DFT results

isolated neutral S–Ru atom pair, vs. E_cm, classical scattering on the repulsive part of V(r), lowest state found
functional: scalar-relativistic LDA
remark: not checked against measurements
σ_m at 100 eV: 3.59 Å²
σ_m at 300 eV: 2.30 Å²
σ_m at 1000 eV: 1.20 Å²
σ_m at 3000 eV: 0.579 Å²

hydroxylated bixbyite In2O3(111), with 3.4 bridging OH per nm², gain peak (mostly the O-H stretch of OH bonded to Hf and In) in the infrared difference spectrum (after less before, reacting groups only, field normal to the surface, 20 cm-1 line width) of the step O-H* + HfCl4 → O-HfCl3* + HCl, 1.8 nm² cell
functional: r2SCAN+rVV10
remark: not checked against measurements; the product may have lower forms
integrated absorption intensity A gained per cell, as for one IR line of equal height: 2.2 km/mol